{"formula": "cobalt hydride (Co2H3)", "sg": "#12", "xc": "r²SCAN", "computed band gap [eV]": 0.06}
{"formula": "Ba2AgBi intermetallic", "sg": "#225", "xc": "r²SCAN", "net magnetization [Bohr magnetons per atom]": 0.00}
{"formula": "lanthanum magnesium oxide (La2MgO4)", "sg": "#138", "xc": "HSE", "computed minimum direct band gap [eV]": 4.63}
{"formula": "vanadium rhenium oxide (VReO6)", "sg": "#146", "xc": "r²SCAN+rVV10", "enthalpy of formation [eV atom⁻¹]": -2.01}